Calculated properties

| Formula | Space group | Case | Functional | Remark | Surface formation energy [J/m^2] |
|---|---|---|---|---|---|
| Ca$_4$GeSi$_3$N$_8$ | P$\bar{4}$, tetragonal | (001) facet | r2SCAN | - | 1.94 |
| K$_2$Cu$_3$Se$_3$ | P6$_3$/mcm, hexagonal | (20$\bar{2}$3) facet | r²SCAN+rVV10 | - | 0.34 |
| BeS | P63/mmc | (11-20) surface | r2SCAN | perhaps lowered by a distortion | 0.08 |
| Ba$_3$AlO$_4$F | Pnma, orthorhombic | (100) facet | r2SCAN | - | 0.73 |